Simulation summary

crystal; space group; method; result
Pb2SnAt6; C2/m; r2SCAN+rVV10; enthalpy of formation -0.5 eV per atom
CaLaNi6Pd2B2; P6/mmm; DFT-r2SCAN; interband ε2 averaged over 800–2500 nm 42
Cs2TlUCl6; Pmmn; r2SCAN+U; V/N 40 A^3/atom
Rb4CdV5O15Cl; P4; DFT-r2SCAN; theoretical band gap 2.4 eV
Ti6Ga2As; P-62m; DFT-r2SCAN; worst-axis resistivity scaling figure of merit ρ0 × λ 39.1 ×10⁻¹⁶ Ω m²
Hf3Ni2CuAl3; P-62m; DFT-r2SCAN; interband ε2 averaged over 800–2500 nm 36
BaIn2Se4; Cccm; r2SCAN+rVV10; "first-order pressure coefficient of the electronic gap 35.0 meV/GPa; theoretical slope of Eg versus the natural logarithm of volume -1.03 eV; theoretical volume deformation potential of the minimum direct band gap -1.04 eV; incompressibility K 29.5 GPa"
CHF2KO4S2; P21/c; r2SCAN+rVV10; "bulk-to-shear modulus ratio 2.05; speed of longitudinal sound waves 3.89 km s⁻¹; shear wave velocity 2.11 km s⁻¹; mean acoustic wave velocity 2.36 km s⁻¹; Debye temperature (ΘD) 295 K; lower limit of lattice thermal conductivity 0.80 W m⁻¹ K⁻¹"
KBeInI4; P2_1/m; r2SCAN+rVV10; "modulus of the beryllium nuclear quadrupole coupling e²Qq/h 0.069 MHz; highest nuclear quadrupole resonance frequency of beryllium 0.035 MHz; electric field gradient Vzz at In -1.16 ×10²¹ V/m²; In-site field-gradient asymmetry parameter 0.41; modulus of the indium nuclear quadrupole coupling e²Qq/h 21.6 MHz; highest nuclear quadrupole resonance frequency of indium 3.55 MHz"
CaCo4As2; P4_2/mnm; DFT-r2SCAN; "average net Bader charge per Ca atom 1.35 e; average net Bader charge per Co atom 0.11 e; average net Bader charge per As atom -0.90 e"
TlPb2NpBr8; P2/m; r2SCAN+rVV10; CBM effective mass 20.00 mₑ
NiCu4Zn4; I4/mmm; DFT-r2SCAN; "bare conduction-electron plasma energy Ep 8.12 eV; minimum unscreened ħω_p over polarizations 7.94 eV; lowest plasmon energy 12.56 eV; −ε′/ε″ (633 nm) 1.1; fraction of incident sunlight absorbed by an opaque specimen 24 %; visible light transmittance of a 10 nm film 35 %"
C12H19NO3; P1; r2SCAN+rVV10 shifted to the HSE06 gap; "lowest photon energy with direct absorption coefficient α_dir ≥ 1 μm⁻¹ 5.52 eV; theoretical offset of the absorption onset above the band gap 0.03 eV; lowest photon energy with direct absorption coefficient α_dir ≥ 10 μm⁻¹ 5.70 eV; 589 nm absorption coefficient due to k-conserving transitions 0.00 per μm; ideal PCE at 0.5 μm absorber thickness (direct transitions only) 0.0 %"
K3Na2InBr6; C2/m; r2SCAN+rVV10; theoretical band gap 3.3 eV
Na3HBrCl; P2_1/m; DFT-HSE06; "theoretical Eg (direct) 3.89 eV; theoretical band gap in the presence of spin-orbit coupling 3.88 eV"
FeCu5; C2/m; DFT-r2SCAN; "shear modulus 57.5 GPa; E-modulus 154 GPa; Poisson ratio 0.34; density ρ 8.91 g/cm^3; incompressibility K 160 GPa; universal anisotropy 1.8"
La2YIr4Ge3; P-4m2; DFT-r2SCAN; "average net Bader charge per La atom 1.61 e; average net Bader charge per Y atom 1.57 e; average net Bader charge per Ir atom -1.21 e; average net Bader charge per Ge atom 0.01 e"
Ba3Pd2Bi4; C2/m; r2SCAN+rVV10; "stiffness matrix element C44 18.6 GPa; stiffness matrix element C55 25.7 GPa; stiffness matrix element C66 12.1 GPa; stiffness matrix element C15 -11.4 GPa; stiffness matrix element C25 -11.0 GPa; stiffness matrix element C35 -6.7 GPa"
Cs2KPaS4; P2/m; r2SCAN+rVV10; "bulk-to-shear modulus ratio 1.79; speed of longitudinal sound waves 3.60 km s⁻¹; shear wave velocity 2.03 km s⁻¹; mean acoustic wave velocity 2.26 km s⁻¹; Debye temperature (ΘD) 212 K; lower limit of lattice thermal conductivity 0.42 W m⁻¹ K⁻¹"
Pd9PtSn2; P4/mmm; DFT-r2SCAN; "Pd 4d projected DOS at the Fermi level (states/eV per Pd atom) 0.57; Pt 5d projected DOS at the Fermi level (states/eV per Pt atom) 0.88; Sn 5s projected DOS at the Fermi level (states/eV per Sn atom) 0.075; Sn 5p projected DOS at the Fermi level (states/eV per Sn atom) 0.26"
Ba3Rh2RuO9; R3m; DFT-r2SCAN; net spin moment 0.1 Bohr magnetons per atom
La2NiZrS5; Cmc2_1; DFT-r2SCAN; "La 5d orbital occupancy per atom 1.8; La 4f orbital occupancy per atom 0.2; centroid of the occupied La 4f PDOS (EF = 0) -2.71 eV; Ni 3d orbital occupancy per atom 8.8; centroid of the occupied Ni 3d PDOS (EF = 0) -1.63 eV; Zr 4d orbital occupancy per atom 2.8"
brownmillerite Sr2Co2O5; Ima2; r2SCAN+U; "worst-axis resistivity scaling figure of merit ρ0 × λ 413 ×10⁻¹⁶ Ω m²; spin polarisation of the current -83 %"
SrCuAuSi2; I-4m2; DFT-r2SCAN; "free-carrier plasma frequency 5.56 eV; root-mean-square Fermi velocity 8.62 ×10⁵ m/s; ρ0 × λ 13.9 ×10⁻¹⁶ Ω m²; minimum plasma frequency 5.26 eV; maximum plasma energy ħω_p 6.11 eV; figure of merit ρλ along the optimal transport axis 11.6 ×10⁻¹⁶ Ω m²"